First-principles data

When an O atom (bonded to 2 In and 2 Zn; 3.10 Å from the defect) at interstitial H (charge -1; as H on metal; nearest metals Zn at 1.6 Å, Zn at 1.7 Å, Zn at 3.0 Å, Ga at 3.1 Å and Zn at 3.2 Å) in amorphous InGaZnO4 is calculated with LAK on r2SCAN geometries (remark: such values missed their lab check; a learned potential made the glass; usually not the lowest form at this charge), the ¹⁷O C_Q is -3.04 MHz.